Calculated properties

Zr5CuIn3 (P-62m)
functional: r2SCAN
E_form: -0.33 eV atom⁻¹

tetragonal PaCoON (P4/mmm)
functional: r2SCAN
E_form: -1.57 eV atom⁻¹

orthorhombic Bi2Sr3F (Pnma)
functional: r2SCAN+rVV10
E_form: -1.85 eV atom⁻¹

tetragonal Al3Cr4 (I4/mmm)
functional: r2SCAN
E_form: -0.12 eV atom⁻¹